Calculated properties

monoclinic Ba6IrAu (No. 12) by r2SCAN+rVV10 -> G 7.6 GPa, E 19.0 GPa, Poisson's ratio ν 0.25, D_calc 5.05 g/cc, B 11.8 GPa, universal elastic anisotropy index 0.91
tetragonal MgZr4Ag (No. 123) by r2SCAN meta-GGA -> reflectivity for light of wavelength 450 nm 58 %, reflectivity for light of wavelength 550 nm 55 %, reflectivity for light of wavelength 633 nm 59 %, reflectivity for light of wavelength 650 nm 60 %